First-principles data

r²SCAN gives CaAuSn2 in Cmcm a lightness in the CIE L*a*b* color space of 79, a CIELAB a* (+ red, − green) of 1, a CIE b* of -4 and a C* value in CIELAB color space of 4. r²SCAN predicts that Fe3Rh4Zn in R-3m has a lightness in the CIE L*a*b* color space of 81, a CIELAB a* (+ red, − green) of 0.00, a CIE b* of -2 and a C* value in CIELAB color space of 2. r²SCAN gives Pd1 Pt2 Sn1 in P4/mmm a lightness in the CIE L*a*b* color space of 84, a CIELAB a* (+ red, − green) of 2, a CIE b* of 2 and a C* value in CIELAB color space of 3. r²SCAN gives Ga3 Mg2 Zn1 in Cm a lightness in the CIE L*a*b* color space of 87, a CIELAB a* (+ red, − green) of -1, a CIE b* of -3 and a C* value in CIELAB color space of 3. r²SCAN gives Cu1 La2 Pt1 in Amm2 a lightness in the CIE L*a*b* color space of 74, a CIELAB a* (+ red, − green) of -1, a CIE b* of 9 and a C* value in CIELAB color space of 9. r²SCAN gives Cu1 Ni1 Sc1 Zr1 in Amm2 a lightness in the CIE L*a*b* color space of 78, a CIELAB a* (+ red, − green) of 3, a CIE b* of 6 and a C* value in CIELAB color space of 6. r²SCAN gives Ag2 Ca1 Zn2 in I4/mmm a lightness in the CIE L*a*b* color space of 94, a CIELAB a* (+ red, − green) of 0.00, a CIE b* of 2 and a C* value in CIELAB color space of 2. r²SCAN predicts that La3Al2Ge4 in C2/m has a lightness in the CIE L*a*b* color space of 76, a CIELAB a* (+ red, − green) of 5, a CIE b* of 9 and a C* value in CIELAB color space of 10. r²SCAN gives Ga1 Y2 Zn7 in P-4m2 a lightness in the CIE L*a*b* color space of 75, a CIELAB a* (+ red, − green) of -1, a CIE b* of 1 and a C* value in CIELAB color space of 1. r²SCAN predicts that HfNi5Ge in P4/mmm has a lightness in the CIE L*a*b* color space of 82, a CIELAB a* (+ red, − green) of 0.00, a CIE b* of 4 and a C* value in CIELAB color space of 4. r²SCAN predicts that Ni1 Ti4 Zn5 in P4/mmm has a lightness in the CIE L*a*b* color space of 76, a CIELAB a* (+ red, − green) of 3, a CIE b* of -1 and a C* value in CIELAB color space of 4. r²SCAN gives CaLaGa in Cmcm a lightness in the CIE L*a*b* color space of 77, a CIELAB a* (+ red, − green) of 1, a CIE b* of -2 and a C* value in CIELAB color space of 3.